{"formula": "Ga2Rh6B", "sg": "Fm-3m", "xc": "r²SCAN", "boron 2p occupation number per atom": 2.3, "occupied B 2p band centre relative to E_F [eV]": -5.20}
{"formula": "YSiO", "sg": "R-3m", "xc": "r²SCAN", "yttrium 4d occupation number per atom": 1.4, "barycentre of the filled part of the Y 4d band referenced to the valence band edge E_v [eV]": -4.82, "silicon 3p occupation number per atom": 3.0, "barycentre of the filled part of the Si 3p band referenced to the valence band edge E_v [eV]": -3.46, "oxygen 2p occupation number per atom": 4.9, "barycentre of the filled part of the O 2p band referenced to the valence band edge E_v [eV]": -5.08}
{"formula": "AlInAg14", "sg": "Amm2", "xc": "r²SCAN", "silver 4d occupation number per atom": 9.9, "occupied Ag 4d band centre relative to E_F [eV]": -4.88, "indium 5s occupation number per atom": 1.3, "occupied In 5s band centre relative to E_F [eV]": -6.23, "indium 5p occupation number per atom": 2.6, "occupied In 5p band centre relative to E_F [eV]": -3.62}
{"formula": "C12H19N3O2", "sg": "P-1", "xc": "r²SCAN+rVV10", "nitrogen 2p occupation number per atom": 3.5, "barycentre of the filled part of the N 2p band referenced to the valence band edge E_v [eV]": -4.48}